{"compound": "Al_4/m-HfO₂(1̄11) (clean surface)", "system": "lowest form found, unreacted with the surface", "method": "HSE06+D3(BJ)//r2SCAN+rVV10", "remark": "the same calculation in r2SCAN+rVV10 missed its lab check; rests on an intact structure that is metastable against reacting with the surface", "Eb/n relative to isolated adatoms (positive = attractive) [eV]": 0.49}